gas-phase oxidative addition Mo(CH2CHCH2)Cp(CO) + SiH2Cl2 → Mo(CH2CHCH2)(SiH2Cl)CpCl(CO)
functional: ωB97M-V//ωB97X-D3(BJ)
remark: this method missed its lab check on transition metals' reaction enthalpies
enthalpy of reaction at 298 K: -92.9 kJ/mol
ΔG_rxn (100 °C, 1 bar): -20.1 kJ/mol
ΔG_rxn (200 °C, 1 bar): -0.4 kJ/mol
ΔG_rxn (300 °C, 1 bar): 19.1 kJ/mol
ΔG_rxn (400 °C, 1 bar): 38.4 kJ/mol

interstitial hydrogen near the interface of a HfO2/SiO2 stack on Si0.75Ge0.25(001) strained to the Si lattice, depth 0.5 Å in Si0.75Ge0.25 from interface 4 between its lower (001) face and SiO2, coordinated by 1 Si at q = +1, by 1 Si at q = -1
functional: DFT-HSE06
remark: one site in one model; a metastable level; this method missed its lab check; includes rebonding
vertical trap level above EV of Si0.75Ge0.25, charge state 0 → +1: 0.21 eV
relaxation energy after the vertical transition from charge 0 to +1: 0.44 eV
1D configuration coordinate offset ΔQ, charge states +1/0: 11.1 amu^½ Å